First-principles data

1. Ge(111):H (1 H per top Ge), etch step (*Ge)GeH2F + HCl(g) → *GeH + GeH2ClF(g) (HCl breaking the last Ge-Ge back bond), 1.25 nm² cell: r²SCAN+rVV10 Ge-Cl distance at the transition state (a bond that the reaction forms) 2.65 Å, Ge-H distance at the transition state (a bond that the reaction forms) 1.85 Å, Cl-H distance at the transition state (a bond that the reaction breaks) 1.82 Å, Ge-Ge distance at the transition state (a bond that the reaction breaks) 2.77 Å, lower bound on the transition state's imaginary frequency 685 cm-1